Simulation summary

compound	system	functional	remark	result
clean Pt(111) single-crystal surface	ordered monolayer of the phosphonic acid C6H2F5O3P (R-PO(OH)2 → RPO3H* + ½ H2, R = pentafluorophenyl), 3 molecules per nm², 1 per cell	r²SCAN+rVV10 on rev-vdW-DF2 geometries	not checked against measurements	per-molecule reaction energy ΔEr (from the uncoated surface and gaseous reactant, ΔEr < 0 favorable) -1.29 eV; substrate workfunction (WF) before SAM deposition 5.84 eV
bare AlN(10-10) surface	ordered monolayer of the thiol C11H25NS (R-SH → RS* + H*, R = 11-aminoundecyl, H* on a surface anion), 2.59 molecules per nm², 2 per cell	BEEF-vdW on rev-vdW-DF2 geometries	not checked against measurements	per-molecule reaction energy ΔEr (from the uncoated surface and gaseous reactant, ΔEr < 0 favorable) -3.53 eV